First-principles data

With DFT (r2SCAN), we obtain for trigonal TiVAs2 [No. 164] a formation enthalpy of -0.85 eV per atom.
With r²SCAN+U, we obtain for NiRhF7 [P-1] a formation enthalpy of -1.78 eV per atom.
Calculations on matlockite-type lead bromide fluoride with DFT (r2SCAN) yield a formation enthalpy of -1.86 eV per atom.
Calculations on orthorhombic Ba3SbI3 [No. 51] with r²SCAN+rVV10 yield a formation enthalpy of -1.81 eV per atom.